Calculated properties

Q: What does RPBE + a Boltzmann size-effect model give for LiRuGa2 (Fm-3m, cubic) (Fuchs–Sondheimer p = 0, no grain-boundary scattering, averaged over orientations) (remark: not checked against measurements; its bulk resistivity comes from a calculation that missed its lab check)?
A: The square-wire resistivity at 295 K and 5 nm linewidth is 37.7 μΩ·cm, the square-wire resistivity at 295 K and 10 nm linewidth is 28.8 μΩ·cm, the square-wire resistivity at 295 K and 20 nm linewidth is 24.5 μΩ·cm and the square-wire resistivity at 295 K and 50 nm linewidth is 22.1 μΩ·cm.

Task: estimate the r²SCAN + a Boltzmann size-effect model result for AuCd-type MoPt (monocrystalline with (100) top facet, current flow along [010], zero surface specularity) (remark: not checked against measurements; its bulk resistivity comes from a calculation that missed its lab check).
Answer: square-wire resistivity at 295 K and 5 nm linewidth 20.4 μΩ·cm, square-wire resistivity at 295 K and 10 nm linewidth 17.3 μΩ·cm and square-wire resistivity at 295 K and 20 nm linewidth 15.5 μΩ·cm

Q: What does r²SCAN + a Boltzmann size-effect model give for Ta2Si (I4/mcm, tetragonal) (monocrystalline with (001) top facet, current flow along [100], zero surface specularity) (remark: not checked against measurements; its bulk resistivity comes from a calculation that missed its lab check)?
A: The square-wire resistivity at 295 K and 5 nm linewidth is 77.5 μΩ·cm, the square-wire resistivity at 295 K and 10 nm linewidth is 60.2 μΩ·cm and the square-wire resistivity at 295 K and 20 nm linewidth is 51.3 μΩ·cm.

Task: estimate the r²SCAN + a Boltzmann size-effect model result for MgAg2Zn (Fm-3m) (averaged over orientations, single crystal with fully diffuse surfaces) (remark: not checked against measurements; its bulk resistivity comes from a calculation that missed its lab check).
Answer: square-wire resistivity at 295 K and 5 nm linewidth 21.8 μΩ·cm, square-wire resistivity at 295 K and 10 nm linewidth 13.3 μΩ·cm, square-wire resistivity at 295 K and 20 nm linewidth 8.89 μΩ·cm and square-wire resistivity at 295 K and 50 nm linewidth 6.28 μΩ·cm

Q: What does RPBE + a Boltzmann size-effect model give for beta-LiAl (Fd-3m, cubic) (Fuchs–Sondheimer p = 0, no grain-boundary scattering, averaged over orientations) (remark: not checked against measurements; its bulk resistivity comes from a calculation that missed its lab check)?
A: The square-wire resistivity at 295 K and 5 nm linewidth is 102 μΩ·cm, the square-wire resistivity at 295 K and 10 nm linewidth is 68.9 μΩ·cm, the square-wire resistivity at 295 K and 20 nm linewidth is 51.9 μΩ·cm and the square-wire resistivity at 295 K and 50 nm linewidth is 41.7 μΩ·cm.

Q: What does r²SCAN + a Boltzmann size-effect model give for ScOs2 (P63/mmc) ((10-10) top surface, current in that plane and perpendicular to [-12-10], single crystal with fully diffuse surfaces) (remark: not checked against measurements; its bulk resistivity comes from a calculation that missed its lab check; the mean free path is too short for Boltzmann transport to be reliable)?
A: The square-wire resistivity at 295 K and 5 nm linewidth is 42.3 μΩ·cm, the square-wire resistivity at 295 K and 10 nm linewidth is 39.3 μΩ·cm and the square-wire resistivity at 295 K and 20 nm linewidth is 37.9 μΩ·cm.

Task: estimate the r²SCAN + a Boltzmann size-effect model result for MgAu2Ga (P63/mmc) ((0001) top surface, current in that plane and perpendicular to [11-20], single crystal with fully diffuse surfaces) (remark: not checked against measurements; its bulk resistivity comes from a calculation that missed its lab check).
Answer: square-wire resistivity at 295 K and 5 nm linewidth 23.0 μΩ·cm, square-wire resistivity at 295 K and 10 nm linewidth 14.9 μΩ·cm and square-wire resistivity at 295 K and 20 nm linewidth 10.8 μΩ·cm

Q: What does r²SCAN + a Boltzmann size-effect model give for LaPt (Cmcm, orthorhombic) (single-crystalline, (101) top surface, in-plane current with I ⟂ [10-1], specularity parameter p = 0 at all surfaces) (remark: not checked against measurements; its bulk resistivity comes from a calculation that missed its lab check)?
A: The square-wire resistivity at 295 K and 5 nm linewidth is 60.4 μΩ·cm, the square-wire resistivity at 295 K and 10 nm linewidth is 42.0 μΩ·cm and the square-wire resistivity at 295 K and 20 nm linewidth is 33.0 μΩ·cm.

Task: estimate the PBEsol + a Boltzmann size-effect model result for AlB2-type MgB2 (Fuchs–Sondheimer p = 0, no grain-boundary scattering, averaged over orientations) (remark: not checked against measurements; its bulk resistivity comes from a calculation that missed its lab check; the phonons aren't converged).
Answer: square-wire resistivity at 295 K and 5 nm linewidth 23.9 μΩ·cm, square-wire resistivity at 295 K and 10 nm linewidth 14.9 μΩ·cm, square-wire resistivity at 295 K and 20 nm linewidth 10.2 μΩ·cm and square-wire resistivity at 295 K and 50 nm linewidth 7.39 μΩ·cm

Q: What does r²SCAN + a Boltzmann size-effect model give for CaCu5-type YCu5 (P6/mmm, hexagonal) (monocrystalline with (11-20) top facet, current flow along [0001], zero surface specularity) (remark: not checked against measurements; its bulk resistivity comes from a calculation that missed its lab check)?
A: The square-wire resistivity at 295 K and 5 nm linewidth is 13.6 μΩ·cm, the square-wire resistivity at 295 K and 10 nm linewidth is 9.40 μΩ·cm and the square-wire resistivity at 295 K and 20 nm linewidth is 7.31 μΩ·cm.

Q: What does RPBE + a Boltzmann size-effect model give for C54 TiSi2 (averaged over crystallographic orientations, no grain boundaries, Fuchs-Sondheimer p = 0, c > b > a) (remark: not checked against measurements; its bulk resistivity comes from a calculation that missed its lab check)?
A: The square-wire resistivity at 295 K and 5 nm linewidth is 37.4 μΩ·cm, the square-wire resistivity at 295 K and 10 nm linewidth is 24.7 μΩ·cm, the square-wire resistivity at 295 K and 20 nm linewidth is 18.2 μΩ·cm and the square-wire resistivity at 295 K and 50 nm linewidth is 14.5 μΩ·cm.

Task: estimate the r²SCAN + a Boltzmann size-effect model result for CaCo2Si2 (I4/mmm) ((100) top surface, current along [010], single crystal with fully diffuse surfaces) (remark: not checked against measurements; its bulk resistivity comes from a calculation that missed its lab check).
Answer: square-wire resistivity at 295 K and 5 nm linewidth 59.2 μΩ·cm, square-wire resistivity at 295 K and 10 nm linewidth 36.2 μΩ·cm and square-wire resistivity at 295 K and 20 nm linewidth 24.6 μΩ·cm

Task: estimate the RPBE + a Boltzmann size-effect model result for YPd2Si2 (I4/mmm, tetragonal) (Fuchs–Sondheimer p = 0, no grain-boundary scattering, averaged over orientations) (remark: not checked against measurements; its bulk resistivity comes from a calculation that missed its lab check).
Answer: square-wire resistivity at 295 K and 5 nm linewidth 44.1 μΩ·cm, square-wire resistivity at 295 K and 10 nm linewidth 30.9 μΩ·cm, square-wire resistivity at 295 K and 20 nm linewidth 24.3 μΩ·cm and square-wire resistivity at 295 K and 50 nm linewidth 20.5 μΩ·cm

Task: estimate the r²SCAN + a Boltzmann size-effect model result for LuPdIn (P-62m) ((10-10) top surface, current along [0001], single crystal with fully diffuse surfaces) (remark: not checked against measurements; its bulk resistivity comes from a calculation that missed its lab check; the phonons aren't converged).
Answer: square-wire resistivity at 295 K and 5 nm linewidth 32.6 μΩ·cm, square-wire resistivity at 295 K and 10 nm linewidth 28.8 μΩ·cm and square-wire resistivity at 295 K and 20 nm linewidth 27.0 μΩ·cm

Q: What does r²SCAN + a Boltzmann size-effect model give for Ni3Sb (Pmmn) ((010) top surface, current along [100], single crystal with fully diffuse surfaces, with the a axis shorter than b) (remark: not checked against measurements; its bulk resistivity comes from a calculation that missed its lab check)?
A: The square-wire resistivity at 295 K and 5 nm linewidth is 20.3 μΩ·cm, the square-wire resistivity at 295 K and 10 nm linewidth is 14.4 μΩ·cm and the square-wire resistivity at 295 K and 20 nm linewidth is 11.5 μΩ·cm.

Task: estimate the r²SCAN + a Boltzmann size-effect model result for CaNi2Si (P6_3/mmc, hexagonal) (single-crystalline, (0001) top surface, in-plane current with I ⟂ [11-20], specularity parameter p = 0 at all surfaces) (remark: not checked against measurements; its bulk resistivity comes from a calculation that missed its lab check).
Answer: square-wire resistivity at 295 K and 5 nm linewidth 18.3 μΩ·cm, square-wire resistivity at 295 K and 10 nm linewidth 13.6 μΩ·cm and square-wire resistivity at 295 K and 20 nm linewidth 11.0 μΩ·cm

Task: estimate the r²SCAN + a Boltzmann size-effect model result for AuAl (P2_1/m, monoclinic) (Fuchs–Sondheimer p = 0, no grain-boundary scattering, averaged over orientations) (remark: not checked against measurements; its bulk resistivity comes from a calculation that missed its lab check).
Answer: square-wire resistivity at 295 K and 5 nm linewidth 45.2 μΩ·cm, square-wire resistivity at 295 K and 10 nm linewidth 29.2 μΩ·cm, square-wire resistivity at 295 K and 20 nm linewidth 21.1 μΩ·cm and square-wire resistivity at 295 K and 50 nm linewidth 16.4 μΩ·cm

Task: estimate the r²SCAN + a Boltzmann size-effect model result for Pd2In3 (P-3m1) ((10-11) top surface, current in that plane and perpendicular to [-12-10], single crystal with fully diffuse surfaces) (remark: not checked against measurements; its bulk resistivity comes from a calculation that missed its lab check).
Answer: square-wire resistivity at 295 K and 5 nm linewidth 49.6 μΩ·cm, square-wire resistivity at 295 K and 10 nm linewidth 29.7 μΩ·cm and square-wire resistivity at 295 K and 20 nm linewidth 19.6 μΩ·cm

Task: estimate the r²SCAN + a Boltzmann size-effect model result for MoPt2-type VNi2 (monocrystalline with (111) top facet, current flow along [1-10], zero surface specularity) (remark: not checked against measurements; its bulk resistivity comes from a calculation that missed its lab check).
Answer: square-wire resistivity at 295 K and 5 nm linewidth 23.2 μΩ·cm, square-wire resistivity at 295 K and 10 nm linewidth 17.6 μΩ·cm and square-wire resistivity at 295 K and 20 nm linewidth 14.8 μΩ·cm

Task: estimate the PBEsol + a Boltzmann size-effect model result for CsCl-type LuPd (Pm-3m) (averaged over orientations, single crystal with fully diffuse surfaces) (remark: not checked against measurements; its bulk resistivity comes from a calculation that missed its lab check; the phonons aren't converged).
Answer: square-wire resistivity at 295 K and 5 nm linewidth 25.1 μΩ·cm, square-wire resistivity at 295 K and 10 nm linewidth 16.2 μΩ·cm, square-wire resistivity at 295 K and 20 nm linewidth 11.9 μΩ·cm and square-wire resistivity at 295 K and 50 nm linewidth 9.36 μΩ·cm

Q: What does RPBE + a Boltzmann size-effect model give for B2 CuBe (Fuchs–Sondheimer p = 0, no grain-boundary scattering, averaged over orientations) (remark: not checked against measurements; its bulk resistivity comes from a calculation that missed its lab check)?
A: The square-wire resistivity at 295 K and 5 nm linewidth is 17.4 μΩ·cm, the square-wire resistivity at 295 K and 10 nm linewidth is 10.8 μΩ·cm, the square-wire resistivity at 295 K and 20 nm linewidth is 7.50 μΩ·cm and the square-wire resistivity at 295 K and 50 nm linewidth is 5.55 μΩ·cm.

Q: What does r²SCAN + a Boltzmann size-effect model give for Pd2Si (P-62m, hexagonal) (monocrystalline with (11-20) top facet, current flow along [0001], zero surface specularity) (remark: not checked against measurements; its bulk resistivity comes from a calculation that missed its lab check; the phonons aren't converged)?
A: The square-wire resistivity at 295 K and 5 nm linewidth is 44.0 μΩ·cm, the square-wire resistivity at 295 K and 10 nm linewidth is 31.2 μΩ·cm and the square-wire resistivity at 295 K and 20 nm linewidth is 24.5 μΩ·cm.

Q: What does r²SCAN + a Boltzmann size-effect model give for L12 VIr3 (Fuchs–Sondheimer p = 0, no grain-boundary scattering, averaged over orientations) (remark: not checked against measurements; its bulk resistivity comes from a calculation that missed its lab check)?
A: The square-wire resistivity at 295 K and 5 nm linewidth is 32.1 μΩ·cm, the square-wire resistivity at 295 K and 10 nm linewidth is 21.5 μΩ·cm, the square-wire resistivity at 295 K and 20 nm linewidth is 16.0 μΩ·cm and the square-wire resistivity at 295 K and 50 nm linewidth is 12.8 μΩ·cm.

Task: estimate the r²SCAN + a Boltzmann size-effect model result for Cu2Sb (P4/nmm) ((111) top surface, current along [1-10], single crystal with fully diffuse surfaces) (remark: not checked against measurements; its bulk resistivity comes from a calculation that missed its lab check).
Answer: square-wire resistivity at 295 K and 5 nm linewidth 28.1 μΩ·cm, square-wire resistivity at 295 K and 10 nm linewidth 18.2 μΩ·cm and square-wire resistivity at 295 K and 20 nm linewidth 13.2 μΩ·cm

Task: estimate the r²SCAN + a Boltzmann size-effect model result for hcp Mg (single-crystalline, (10-10) top surface, in-plane current with I ⟂ [-12-10], specularity parameter p = 0 at all surfaces) (remark: not checked against measurements).
Answer: square-wire resistivity at 295 K and 5 nm linewidth 19.2 μΩ·cm, square-wire resistivity at 295 K and 10 nm linewidth 11.4 μΩ·cm and square-wire resistivity at 295 K and 20 nm linewidth 7.46 μΩ·cm

Task: estimate the PBEsol + a Boltzmann size-effect model result for L12 NbZn3 (Pm-3m, cubic) (Fuchs–Sondheimer p = 0, no grain-boundary scattering, averaged over orientations) (remark: not checked against measurements; its bulk resistivity comes from a calculation that missed its lab check).
Answer: square-wire resistivity at 295 K and 5 nm linewidth 39.3 μΩ·cm, square-wire resistivity at 295 K and 10 nm linewidth 24.8 μΩ·cm, square-wire resistivity at 295 K and 20 nm linewidth 17.5 μΩ·cm and square-wire resistivity at 295 K and 50 nm linewidth 13.2 μΩ·cm

Q: What does r²SCAN + a Boltzmann size-effect model give for YPd (Cmcm) ((110) top surface, current along [001], single crystal with fully diffuse surfaces) (remark: not checked against measurements; its bulk resistivity comes from a calculation that missed its lab check)?
A: The square-wire resistivity at 295 K and 5 nm linewidth is 24.0 μΩ·cm, the square-wire resistivity at 295 K and 10 nm linewidth is 17.3 μΩ·cm and the square-wire resistivity at 295 K and 20 nm linewidth is 13.9 μΩ·cm.

Q: What does r²SCAN + spin-orbit coupling + a Boltzmann size-effect model give for Nb2B3 (Cmcm) (averaged over orientations, single crystal with fully diffuse surfaces) (remark: not checked against measurements; its bulk resistivity comes from a calculation that missed its lab check)?
A: The square-wire resistivity at 295 K and 5 nm linewidth is 35.5 μΩ·cm, the square-wire resistivity at 295 K and 10 nm linewidth is 23.8 μΩ·cm, the square-wire resistivity at 295 K and 20 nm linewidth is 18.0 μΩ·cm and the square-wire resistivity at 295 K and 50 nm linewidth is 14.6 μΩ·cm.

Q: What does PBEsol + a Boltzmann size-effect model give for NbAu2 (P6/mmm) ((0001) top surface, current in that plane and perpendicular to [11-20], single crystal with fully diffuse surfaces) (remark: not checked against measurements; its bulk resistivity comes from a calculation that missed its lab check; the phonons aren't converged; the lattice has imaginary phonons at 295 K in one or more functionals)?
A: The square-wire resistivity at 295 K and 5 nm linewidth is 79.3 μΩ·cm, the square-wire resistivity at 295 K and 10 nm linewidth is 51.7 μΩ·cm and the square-wire resistivity at 295 K and 20 nm linewidth is 37.5 μΩ·cm.

Q: What does r²SCAN + a Boltzmann size-effect model give for C54 TiGe2 (Fddd, orthorhombic) ((110)-oriented top face, current direction [1-10], single-crystalline, specularity p = 0, setting with a < b < c) (remark: not checked against measurements; its bulk resistivity comes from a calculation that missed its lab check)?
A: The square-wire resistivity at 295 K and 5 nm linewidth is 38.5 μΩ·cm, the square-wire resistivity at 295 K and 10 nm linewidth is 26.4 μΩ·cm and the square-wire resistivity at 295 K and 20 nm linewidth is 20.2 μΩ·cm.

Task: estimate the r²SCAN + a Boltzmann size-effect model result for L10 TiAl (single-crystalline, (001) top surface, in-plane current with I ⟂ [100], specularity parameter p = 0 at all surfaces) (remark: not checked against measurements; its bulk resistivity comes from a calculation that missed its lab check).
Answer: square-wire resistivity at 295 K and 5 nm linewidth 27.0 μΩ·cm, square-wire resistivity at 295 K and 10 nm linewidth 20.6 μΩ·cm and square-wire resistivity at 295 K and 20 nm linewidth 17.3 μΩ·cm

Q: What does r²SCAN + a Boltzmann size-effect model give for B19 AuCd (Pmma, orthorhombic) (monocrystalline with (101) top facet, current flow along [010], zero surface specularity) (remark: not checked against measurements; its bulk resistivity comes from a calculation that missed its lab check)?
A: The square-wire resistivity at 295 K and 5 nm linewidth is 26.7 μΩ·cm, the square-wire resistivity at 295 K and 10 nm linewidth is 17.6 μΩ·cm and the square-wire resistivity at 295 K and 20 nm linewidth is 12.9 μΩ·cm.